Calculated properties

DFT-r2SCAN predicts that Ge on S's site in Zn4SeS3 (space group P-43m) (an ordered alloy) (remark: the spin is unsure) has a number of unpaired electrons (q = +4) of 0.0, a number of unpaired electrons (q = 0) of 2, a number of unpaired electrons (q = -1) of 1, a number of unpaired electrons (q = -2) of 0.0, a Ge site-projected magnetic moment inside the PAW augmentation sphere, defect charge 0 of 0.54 Bohr magnetons and a Ge site-projected magnetic moment inside the PAW augmentation sphere, defect charge -1 of 0.26 Bohr magnetons.